crystal	space group	system	method	remark	result	measured
PdPtSi2	Pmn2_1, orthorhombic	ε_[100] = -3%, uniaxial	DFT (PBE)	-	density of states within about 0.2 eV of the Fermi level 0.290 states/eV per atom; energy relative to the unstrained cell 3.926 meV/atom; uniaxial stress, positive in tension -2.752 GPa	-
ScInO3	P6_3/mmc, hexagonal	-	DFT (PBEsol)	-	lowest optical phonon at the zone centre (negative if imaginary) 69.41 cm⁻¹	-
ZrN	P63/mmc	started as P63/mmc	DFT (PBE)	-	density of states within about 0.2 eV of the Fermi level 0.271 states/eV per atom; energy relative to the rocksalt structure 47.43 meV/atom	-
pyrite-type iron ditelluride	Pa-3, cubic	-	r2SCAN meta-GGA	doubtful: it includes the strain energy of another functional's geometry	energy relative to the Pnnm structure 56.44 meV/atom	-
Nb3TiO8	Immm, orthorhombic	-	r2SCAN meta-GGA	-	lattice constant a 5.940 Å; lattice constant b 6.728 Å; lattice constant c 6.877 Å; density 5.493 g/cm³; mean distance to the nearest neighbour 1.978 Å; shortest distance from Nb to its first shell of neighbours 1.995 Å	-
Fe3NiTi2O8	C2/c	-	PBE+U	-	formation energy -2.34 eV/atom	-
Fe4O3S3	R32, rhombohedral	at p = 5 GPa	TPSS	not the ground state	net magnetic moment 0.40 μB/atom	-
Sn2ZnNiO6	R3, rhombohedral	-	PBE+U	-	formation energy -1.82 eV/atom	-
Zr2ScKO6	Pmm2, orthorhombic	-	DFT (PBE)	-	density 4.155 g/cm³; mean distance to the nearest neighbour 2.097 Å; lattice constant a 4.086 Å; lattice constant b 8.335 Å; lattice constant c 4.254 Å; mean distance from the Sc site to its 8 nearest neighbours 2.566 Å	-
AlGaP2	P3m1, trigonal	ε_[1-100] = +1%, uniaxial	DFT (PBEsol)	-	volume 20.5 Å³/atom	-
SnV6Ge	P-6m2, hexagonal	-	rSCAN	-	density of states within about 0.2 eV of the Fermi level 1.090 states/eV per atom	-
MoRu5	P-3m1, trigonal	keeping the Ru5Co lattice	DFT (PBEsol)	-	density of states within about 0.4 eV of the Fermi level 0.826 states/eV per atom	-
indium disilicate	C2/m, monoclinic	-	DFT (PBE)	doubtful	hole mass (harmonic mean over directions) 2.133 m_e	-
Zn2CdO3	Cmc21	+1% biaxial strain in the (001) plane	HSE06@PBE	-	computed smallest direct gap 1.833 eV	-
Cd2MgS3	P3m1	-	DFT (PBEsol)	-	computed smallest direct gap 1.498 eV	-
cubic gallium(III) arsenide	-	ε_biax = -2% in the (110) plane	PBE+D3	-	energy relative to the unstrained cell 8.608 meV/atom; mean in-plane stress, positive in tension -2.927 GPa	-
Sn2CuAg5	Pmm2, orthorhombic	ε_biax = -1% in the (100) plane	PET-OMAD-S (machine-learned potential)	-	volume 17.3 Å³/atom	-
cubic calcium titanium oxide	-	-	DFT (PBE)	doubtful	hole mass (harmonic mean over directions) 1.282 m_e	-
TiWC	P3m1	-	DFT (PBEsol)	-	density of states within about 0.2 eV of the Fermi level 0.342 states/eV per atom; mean Fermi velocity 2.185 10⁵ m/s	-
AuPTe2O8	P2, monoclinic	-	DFT (PBEsol)	doubtful	formation energy -1.09 eV/atom	-
NbTiZrN3	Imm2, orthorhombic	ε_biax = +1.6% in the (001) plane	DFT (PBE)	-	lattice constant a 3.171 Å; lattice constant b 4.503 Å; lattice constant c 9.315 Å; density 6.842 g/cm³; mean distance to the nearest neighbour 2.189 Å; shortest distance from N to its first shell of neighbours 2.148 Å	-
LaIr3Si2	P6/mmm	on the lattice of LaIr3Ge2	DFT (PBE)	-	density of states within about 0.2 eV of the Fermi level 0.371 states/eV per atom	-
Ge2Si3	R3m, rhombohedral	-	GFN1-xTB (tight binding)	-	mean electron effective mass 0.32 m_e	-
NiCo2Mn3	P4/mmm, tetragonal	-	MEAM (force field)	-	elastic constant C11 137.7 GPa; elastic constant C12 204.9 GPa; elastic constant C13 162.0 GPa; elastic constant C33 199.1 GPa; elastic constant C44 90.92 GPa	-
Al5NP4	Imm2	+1.6% uniaxial strain along [010], other dimensions held	DFT (PBE)	-	hole mass (harmonic mean over directions) 0.446 m_e; energy relative to the unstrained cell 2.673 meV/atom; uniaxial stress, positive in tension 2.929 GPa	-
rhombohedral BiFeO3	R3c	-3% biaxial strain in the (10-10) plane	MS2	not the ground state	largest spin moment on one atom 0.891 μB	unstrained BiFeO3 (perovskite, R3c): ordered moment = 3.7 μB (for Fe, neutron diffraction)
beta-lead difluoride	-	-	DFT-LDA	-	lowest optical phonon at the zone centre (negative if imaginary) 130.1 cm⁻¹; mean electronic relative permittivity 3.462; long-wavelength refractive index (mean over directions) 1.861; birefringence (extraordinary less ordinary index) 0.000	electronic permittivity = 2.9 (fluorite, approximate value), refractive index = 1.767 (CaF2 type, at 589 nm)
Ti3PtS8	R-3m	-	HSE06 hybrid DFT	-	computed smallest direct gap 0.846 eV	-
WPtSi	P-62m, hexagonal	at p = 3 GPa	DFT (PBEsol)	-	density of states within about 0.2 eV of the Fermi level 0.509 states/eV per atom	-
FeCrZr	Amm2, orthorhombic	-	DFT (PBE)	-	largest spin moment on one atom 1.500 μB	-
In4P3As	R-3m, rhombohedral	ε_biax = -2.4% in the (10-10) plane	MACE-MPA-0 (machine-learned potential)	-	energy relative to the unstrained cell 9.629 meV/atom; mean in-plane stress, positive in tension -3.060 GPa	-
Sn2SbNbO6	Pmm2, orthorhombic	-	DFT (PBE)	doubtful	hole mass (harmonic mean over directions) 2.072 m_e	-